β-Si3N4(0001) slab carrying 6.0 OH and 6.0 NH surface groups per nm², bis(acetylacetonato)dioxomolybdenum adsorbed, 1.50 nm² periodic slab, gas held at 10 Pa
functional: transition-state theory on optB88-vdW//r2SCAN+rVV10
remark: not checked against measurements; the slab has a lower form
log10 of the equilibrium site occupancy (fraction of sites) by the intact molecule at 250 °C, neglecting reactions: -1.4

amorphous SiO2 with 4.1 OH per nm², dimethylbis(methylcyclopentadienyl)hafnium adsorbed on a full inhibitor layer of acetic acid (bound by AcOH + OH* → C2H3O2* + H2O; 3.4 per nm²), 1.45 nm² cell, gas at 10 Pa
functional: transition-state theory on ωB97M-V//r2SCAN+rVV10
remark: not checked against measurements; one patch of a glass that a learned potential made; the slab has a lower form; with estimated vibrations
log10 of the equilibrium site occupancy (fraction of sites) by the intact molecule at 250 °C, neglecting reactions: -5.9

bare Ru(0001) slab, HfCl4 adsorbed on a full inhibitor layer of benzotriazole (bound by benzotriazole → C6H5N3*; 1.9 per nm²), less one molecule per cell,, 1.57 nm² periodic slab, gas held at 10 Pa
functional: transition-state theory on r2SCAN+rVV10
remark: not checked against measurements; with estimated vibrations
log10 of the equilibrium site occupancy (fraction of sites) by the intact molecule at 250 °C, neglecting reactions: 0.0

bare W(110) slab, dichlorobis(cyclopentadienyl)hafnium adsorbed, 1.13 nm² periodic slab, gas held at 10 Pa
functional: transition-state theory on r2SCAN+rVV10
remark: the adsorbed molecule has a nearly broken bond
log10 of the equilibrium site occupancy (fraction of sites) by the intact molecule at 250 °C, neglecting reactions: 0.0